Simulation summary

## cubic Ni$_{3}$In (No. 221)
DFT (LDA) results
net magnetization: 0.2 Bohr magnetons per atom

## CaY2Ru (P4/mmm)
r2SCAN+rVV10 results
ΔE$_{f}$: -0.2 eV per atom

## tetragonal Mg$_{2}$CdN$_{2}$ (No. 139)
DFT-PBEsol results
frequency of the lowest Γ-point optical mode (negative values denote imaginary frequencies): 118.0 cm-1

## YZnGa3 (I4mm)
DFT (r2SCAN) results
atomic volume: 18 Å³ per atom

## monoclinic Sr$_{2}$PdAg (No. 11), neutral interstitial oxygen atom, 32-atom cell, from the pure elements
DFT-PBEsol results
E$_{form}$: -3.9 eV

## CsCl-type potassium fluoride(110) surface, 9.0 Å film
hybrid DFT (HSE06) results
calculated band gap E$_{g}$: 6.3 eV
measured: bulk KF (Fm-3m): band gap 11.0 eV

## tetragonal Sr$_{2}$MgIr$_{4}$Ge$_{3}$ (No. 115), neutral interstitial carbon atom, 30-atom cell
MS-PBEl results
D(E) averaged from about 0.4 eV below to about 0.4 eV above E$_{F}$: 0.381 states/eV per atom

## tetragonal Pd$_{4}$As(001) surface (No. 114), 5.7 Å film
r2SCAN+SOC results
remark: doubtful: it includes the strain energy of another functional's geometry
γ$_{surf}$: 1.5 J m⁻²

## orthorhombic ScFe$_{2}$GeC (No. 63)
SevenNet-l3i5 (machine-learned potential) results
bulk modulus B$_{0}$: 133 GPa

## orthorhombic Sr$_{2}$HfS$_{4}$ (No. 55), tellurium dopant on a sulfur site (next to 2 Hf), 1 in 16
hybrid DFT (HSE06) results
calculated maximum gap around the Fermi energy: 2.226 eV
calculated HOMO-LUMO energy gap ΔE$_{HL}$: 2.226 eV

## orthorhombic ordered Cs$_{0.75}$Na$_{0.25}$Te(010) surface (No. 71), 12.9 Å film
r2SCAN+D3(BJ) results
ionization potential: 3.2 eV

## Sn4Ge3Si3 (Cm)
hybrid DFT (HSE06) results
calculated HOMO-LUMO energy gap ΔE$_{HL}$: 0.072 eV

## orthorhombic Cu$_{5}$PdAu$_{6}$In$_{4}$ (No. 69)
BLYP results
remark: doubtful: it includes the strain energy of another functional's geometry
ΔE$_{f}$: 0.0 eV per atom

## Zr$_{2}$TiTe$_{6}$, neutral titanium-on-zirconium antisite defect in a sheet, 27-atom cell
hybrid DFT (HSE06) results
remark: doubtful
work function Φ: 4.9 eV

## tetragonal Au$_{3}$Ag$_{2}$(110) surface (No. 139), 6.1 Å film
DFT-PBEsol results
γ$_{surf}$: 1.2 J m⁻²

## monoclinic Ag$_{2}$In$_{5}$Sn(010) surface (No. 8), 6.4 Å film
optPBE-vdW results
work function Φ: 4.2 eV